Formula	Space group	Case	Functional	Remark	Result
Br6GeMn2	No. 163	-	HSE06	doubtful: it includes the strain energy of another functional's geometry	energy per atom referenced to the P-31m-ordered phase with 67% unlike pairs -1.066 meV/atom
RbAuTeSe2	C2/c	-	PET-OMat-S+D3(BJ) (machine-learned potential)	without LO-TO splitting	top zone-centre optical mode 224 cm-1
C5N4	No. 161	-	HSE06+D3	-	atomic volume 15.0 Å^3/atom
alpha-PbO2-type SnO2	Pbcn	+2.4% uniaxial strain along [001], other dimensions held	HSE06	-	average nearest-neighbor distance 2.048 angstrom; minimum first-shell distance around Sn 2.048 angstrom; longest Sn–X distance (X = first-shell neighbor) 2.108 angstrom